formula	system	functional	remark	E − Ewz [meV per formula unit]
rock-salt ZnS doped with 41.7 at.% Ca (cation basis)	unstressed, disorder represented by a single Zn28Ca20S48 quasirandom cell	LDA	the same calculation in r2SCAN+rVV10 missed its lab check	36.8
cubic zinc-blende AlN with 8.33% of the cations substituted by B and 8.33% by Y	unstressed, disorder represented by a single Al40B4Y4N48 quasirandom cell	GGA-PBEsol	not checked against measurements	45.5
Mg/Ta co-substituted GaN in the layered hexagonal phase, kept flat, with cation-site fractions of 4.17% and 2.08%, respectively	unstressed, disorder represented by a single Ga45Mg2TaN48 quasirandom cell	r²SCAN+rVV10	not checked against measurements	432.3
zinc blende GaN with Be on 4.17% of the cation sites and Zr on 4.17% of the cation sites	stress-free, one quasi-random Ga44Be2Zr2N48 cell	HSE06 on r²SCAN+rVV10 geometries	not checked against measurements	31.0